Calculated properties

compound  case  method  remark  Bader charge of the reacting Ru atom at the transition state [e]  Bader charge of the reacting Hf atom at the transition state [e]  Bader charge of the reacting Cl atom at the transition state [e]
bare Ru(0001)  reaction HfCl4 → HfCl3* + Cl* at a full inhibitor layer of methanethiol (bound by MeSH → CH3S* + ½ H2; 6.3 per nm²), less one molecule per cell,, 1.57 nm² cell  r²SCAN+rVV10  an unconfirmed saddle; the inhibitors move aside, over an unknown barrier  -0.15  2.17  -0.52